With r²SCAN, we obtain for Sr on Hf's site next to Ti on Hf's site in HfZrO4 [Pc] (polar orthorhombic phase, Hf and Zr in alternate (001) planes, charge -2) (remark: such values missed their lab check, which had only other elements) a Zr 3d initial-state CLS (binding-energy scale, perfect-crystal reference) of one atom at a distance of 3.4 Å from the defect centre of -0.63 eV.